First-principles data

Compound	Space group	Functional	Energy relative to the C2/m phase [meV atom⁻¹]
alpha-Ga2O3	R-3c	DFT-LDA	0.47